Q: What does r²SCAN+rVV10 give for the (001) surface of MgPSe2S [C2/m] (ending in 2 Se over S, from the bulk band edges)?
A: The ionization energy is 6.34 eV.